Simulation summary

Sn_4 cluster on a 1T-HfS<sub>2</sub> monolayer, unreacted with the surface by r2SCAN+rVV10 (remark: this method missed its lab check) → heaped or upright form energy, taken relative to the flat-lying form 1.19 eV
zircon-type HfSiO<sub>4</sub>, Fe<sub>Si</sub> by r2SCAN with HSE06 band edges (remark: less sure for a partly filled d or f shell; a charge may not be stable; an unsure finite-size correction; the carriers may be the host's own; the host's gap may be too narrow; this method missed its lab check) → (-2/-3) charge transition level above the VBM 7.18 eV, (-2/-3) charge transition level below the CBM 0.06 eV
monoclinic HfO<sub>2</sub> (P21/c) alloyed with Al and W at 12.5% and 6.25% of the metal sites, respectively, stress-free, one quasi-random Hf26Al4W2O64 cell by r2SCAN+rVV10 (remark: not checked against measurements) → pseudocubic short-axis length 5.054 Å, intermediate axis length of the pseudocubic unit cell 5.076 Å, longest pseudocubic lattice parameter 5.293 Å
C [#227], Se<sub>C</sub>, net spin 1 μB at charge +1 and 0 μB at charge 0 by r2SCAN (remark: such energies were too low in their lab check) → photon energy of vertical emission on electron capture at charge +1, if radiative 0.75 eV, Franck-Condon photoionization energy for electron release from charge 0 1.46 eV, vertical photoluminescence energy for hole capture at charge 0 2.90 eV, vertical photoionization energy for hole emission from charge state +1 3.61 eV
ordered ZnSe<sub>0.25</sub>S<sub>0.75</sub> [#215], Cr<sub>i</sub>, an ordered alloy by DD-RSH-CAM (remark: a lower state may be missing; less sure for a partly filled d or f shell; this method missed its lab check) → (+2/+1) charge transition level above the VBM 1.80 eV, (+2/+1) charge transition level below the CBM 1.91 eV
theta-Al<sub>2</sub>O<sub>3</sub>, zinc diffusing interstitially, path: the lowest for long-range travel along one line, charge +2 by PBEsol (remark: not checked against measurements) → lowest principal value of the elastic dipole difference, saddle point minus orientation-averaged ground state (positive = expansive) -17.9 eV, intermediate principal value of the saddle-point elastic dipole tensor relative to the orientation-averaged ground state (positive = expansive) 0.9 eV, largest principal value of the saddle-point elastic dipole tensor relative to the orientationally averaged ground-state dipole tensor (positive for lattice expansion) 12.1 eV
amorphous 1:3:2 indium-gallium-zinc oxide, metal with a share of the trapped electrons at interstitial H (charge -1; with two electrons trapped on metals) by r2SCAN ΔSCF (remark: not checked against measurements; a learned potential made the glass; some sites include a lasting rearrangement of the glass; most sites are probably less stable than at charge +1) → dispersion (1 s.d.) of gallium 2p core-level shifts among the 20 such sites occupied by gallium 0.27 eV, dispersion (1 s.d.) of zinc 2p core-level shifts among the 6 such sites occupied by zinc 0.27 eV
wurtzite GaN [P63mc], Ca on Ga's site next to Mn on Ga's site, charge 0, spin 3/2, about Cs symmetry, nucleus: N with 1 Mn at 1.77 Å, 2 Ga at 1.97 Å and 1 Ca at 2.29 Å, 1.77 Å from the atom with the most spin by HSE06 → ¹⁴N A-tensor eigenvalue of smallest magnitude -1.62 MHz, ¹⁴N HFC principal value A<sub>ii</sub> (second largest in magnitude) -4.53 MHz, ¹⁴N HFC tensor principal value of greatest magnitude -8.01 MHz, core spin-polarisation contribution to the ¹⁴N Fermi contact term 2.05 MHz
Hf(HF)NF2(ads) → HfNF2(ads) + HF(ads) on mixed-terminated (Hf/N) HfN(100) by r2SCAN+rVV10//rev-vdW-DF2 (remark: the same calculation in rev-vdW-DF2 missed its lab check; a reactant or product has no intact minimum) → activation energy from the adsorbed reactant 0.49 eV
bare m-ZrO<sub>2</sub>(-111) surface, surface O atom (bonded to 2 Zr, and to Ta of the adsorbate; 0.1 Å above the adsorbate-free surface's top heavy atom) beside reacted Ta(NtBu)(NEt2)3 (split into C12H29N3Ta (on O and Zr) and C4H10N (on Zr)), coverage 0.56 per nm² by PBEsol ΔSCF on r2SCAN+rVV10 geometries (remark: its lab check passed, but had no case like this; other products may be lower) → O 1s core-level binding energy (CLBE, from the surface's pre-adsorption vacuum level, aligned to one measured peak) 536.11 eV, O 1s binding energy shift relative to the substrate peak 0.77 eV
β-Ga2O3 [C2/m], K on Ga's site, charge +2, spin 2, on the Ga site with 4 O at a mean 1.84 Å, about C1 symmetry, nucleus: O with 2 Ga at 1.87 to 1.96 Å and 1 K at 2.36 Å, 3.69 Å from the atom with the most spin by HSE06 (remark: a lower, rearranged state exists; the ground state is unsure) → ¹⁷O A-tensor eigenvalue of smallest magnitude 15.7 MHz, oxygen-17 hyperfine interaction tensor eigenvalue with the middle absolute value 16.2 MHz, ¹⁷O HFC principal value A<sub>ii</sub> (greatest in magnitude) -76.8 MHz, core contribution to the ¹⁷O Fermi contact term 26.2 MHz
In-Ga-O in the amorphous phase (In:Ga at. ratio 1:2), Ga atom (bonded to 4 O; 3.46 Å from the defect) at an O vacancy (charge +2; the missing O was bonded to 2 In and 1 Ga; nearest metals In at 2.1 Å, Ga at 2.2 Å, In at 2.5 Å, In at 2.9 Å and In at 3.1 Å) by LAK on r2SCAN geometries (remark: such values missed their lab check; a learned potential made the glass; includes a lasting rearrangement of the glass) → ⁷¹Ga C_Q 15.0 MHz
wurtzite ZnO [P63mc], Li on Zn's site next to Mg on Zn's site, charge 0, spin 1/2, about Cs symmetry by PBEsol on HSE06 geometries (remark: another electronic state than HSE06's) → summed spin population Σρ(Li) 0.00 electrons, summed spin population Σρ(Mg) 0.00 electrons, summed spin population Σρ(O) 0.82 electrons, summed spin population Σρ(Zn) 0.18 electrons
yttrium-doped HfO<sub>2</sub> in the polar Pca2_1 phase, Y on 12.5% of cation sites with compensating V_O on 3.12% of O sites, (001) film at -2% biaxial strain, one quasi-random Hf28Y4O62 cell, uniform polarization reversal with oxygen crossing the cation planes, through Pbcm by r2SCAN (remark: the same calculation in r2SCAN+rVV10 missed its lab check; real films switch at far lower fields) → intrinsic E<sub>c</sub> from the steepest slope of the path (forward) 22.6 MV/cm, intrinsic switching field from the maximum slope of the energy path, backward 18.6 MV/cm
F/a-HfO<sub>2</sub> at 6.7 F atoms nm⁻², C atom (bonded to 3 H and Si; one of 6 alike) of intact adsorbed SiMe3(NHSiMe3), coverage 0.84 per nm² by r2SCAN ΔSCF on r2SCAN+rVV10 geometries (remark: its lab check passed, but had no case like this; one small patch, and a learned potential made the glass; the surface is metastable, as it has a lower form) → C 1s core-level binding energy (CLBE, from the surface's pre-adsorption vacuum level, aligned to one measured peak) 289.82 eV
the aqueous cleavage of the Si-C bond of Si(OH)3-C2H5 (a cluster model of a low-k film, as made or after a plasma) by acid hydrolysis with H3O⁺, 3 further explicit waters, etchant at 1 mol/L, dissociative path by LC-ωPBE-D3(BJ)/SMD//B3LYP-D4 (remark: this method missed its lab check; the change with temperature is unreliable; probably too high, as the hydronium must stay beside the bond) → log10(k<sub>Eyring</sub>/s⁻¹) per bond at 80 °C with 1 mol/L etchant -14.4, log10(k<sub>Eyring</sub>/s⁻¹) per bond at 160 °C with 1 mol/L etchant -11.1
the reaction BH3* → BH2* + H* on Rh(111) precovered with 1.3 hfac per nm², 1.57 nm² cell, hfac: hexafluoroacetylacetonate by rev-vdW-DF2 (remark: this method missed its lab check on clean surfaces' barriers) → activation energy from the adsorbed reactant 0.13 eV, reverse barrier height, E<sub>b</sub>,rev, from products at infinite separation on the surface 0.19 eV
reaction Ni(dmap)2(g) + 2/3 Si3H8(g) → NiSi2(s) + Hdmap(g) + CH3N(CH3)CH2C(CH3)O(g) + 8/3 H2(g), Hdmap: 1-dimethylamino-2-propanol, dmap: 1-dimethylamino-2-propoxide by optB88-vdW//rev-vdW-DF2 (remark: this method missed its lab check, putting depositions too far uphill) → ΔE<sub>rxn</sub> (electronic) -0.98 eV, ΔG<sub>rxn</sub> (200 °C, each gas at 1 bar) -3.21 eV, ΔG<sub>rxn</sub> (300 °C, each gas at 1 bar) -3.63 eV, ΔG<sub>rxn</sub> (400 °C, each gas at 1 bar) -4.06 eV
the aqueous cleavage of the Ge-O bond of Ge(OH)3-OGe(OH)3 (a cluster model of GeO2) by HF, 2 further explicit waters, etchant at 1 mol/L, associative path by LC-ωPBE-D3(BJ)/SMD//B3LYP-D4 (remark: this method missed its lab check; the change with temperature is unreliable) → log10(k<sub>Eyring</sub>/s⁻¹) per bond at 80 °C with 1 mol/L etchant 4.2
α-In<sub>2</sub>Se<sub>3</sub>-type monolayer of AlGaSeTe<sub>2</sub> with Te-Al-Se-Ga-Te stacking from the bottom, the polar form is the one with its fourfold metal below, in a form with both metals fourfold, on its own relaxed lattice by r2SCAN (remark: not checked against measurements; the gap closes away from the polar form, so it's sensitive to the k-mesh; the polar form is unstable) → energy difference ΔE with respect to the polar phase -214.84 meV per 5-atom cell
In-Zn-O in the amorphous phase (In:Zn at. ratio 1:2), H atom (neighbours Zn at 1.81 Å (which has 3 O), Zn at 1.83 Å (3 O), Zn at 1.86 Å (3 O); nearest O at 2.71 and 2.74 Å) at an O vacancy holding one H (charge +1; as H on metal; the missing O was bonded to 4 Zn; nearest metals Zn at 1.9 Å, Zn at 1.9 Å, Zn at 2.0 Å, Zn at 2.5 Å and Zn at 3.5 Å) by HSE06 on r2SCAN geometries (remark: such values missed their lab check, which had only other elements; a learned potential made the glass) → ²H C_Q -0.033 MHz, asymmetry parameter of the nuclear quadrupole interaction 0.56
bare bixbyite In2O3(111), etch step *OH + *OH → *O + H2O(g) (H2O forming from OH and a neighbouring OH; once the site has reacted with 2 HBr), 1.78 nm² cell by r2SCAN+rVV10 (remark: not checked against measurements; the initial surface may have a lower form; the product is barely a minimum) → energy of reaction to the adsorbed products, before desorption 1.51 eV
amorphous SiO_x (x = 1.75) in a supercell of composition Si<sub>40</sub>O<sub>70</sub>, reaction Si-Si + NH3 → Si-NH2 + H-Si of one molecule with one Si-Si bond, at one 2.32 Å bond picked as typical, with the attacked Si bonded to 3 O and 1 Si, and the leaving Si to 2 O and 2 Si at angles of 106°, 106° and 117° to the bond by r2SCAN+rVV10 (remark: barely checked against measurements; the glass is a bond-switching model; probably about 0.2 eV too low, to judge by coupled cluster on molecules; the search may have missed a lower form) → barrier height ΔE‡ relative to the infinitely separated molecule and glass 2.80 eV
α-cristobalite SiO<sub>2</sub>(101) with single silanols (one OH per surface Si) at 4.9 per nm², reaction O-SiMe2(OMe)* + O3 → O-SiMe(OMe)(OOOMe)* (oxidant's insertion; following O-H* + SiMe2(OMe)2 → O-SiMe2(OMe)* + MeOH; the grafted Si is bonded to one O of the surface), 1.63 nm² cell by ωB97M-V//r2SCAN+rVV10 (remark: not checked against measurements; a lower path may exist; one determinant describes ozone poorly) → ΔE‡ (from the adsorbed state) 1.39 eV, transition-state energy relative to the separated reactants 1.12 eV, reverse reaction barrier 4.40 eV, overall energy barrier (largest rise from any state to a later one) 1.39 eV